Calculated properties

CaGa2Al2As4 [P-3m1]
functional: GGA-PBE
heat of formation: -0.55 eV/atom